Simulation summary

SrZrO₃ perovskite with 1 Sr on Zr sites and 1 oxygen vacancy per 8 f.u., energetically preferred among sampled configurations, mechanically free, P1 structure | DD-PBE0 on r2SCAN+rVV10 geometries (remark: not checked against measurements) | calculated VBM–CBM gap 4.62 eV
antipolar orthorhombic (Pbca) ZrO2 with N on 3.12% of the anion sites and Cl on 3.12% of the anion sites, Zr₃₂O₆₀N₂Cl₂ supercell, cell shape and volume relaxed to zero stress | HSE06 on r2SCAN+rVV10 geometries (remark: not checked against measurements) | calculated VBM–CBM gap (counting any defect levels) 4.80 eV